Calculated properties

According to r²SCAN+SOC, PbGe7 (P-4m2) has a volume of 24.9 Å³/atom.
According to SG4, SrCaAl2Si2O8F2 (C2) has a theoretical band gap of 5.23 eV.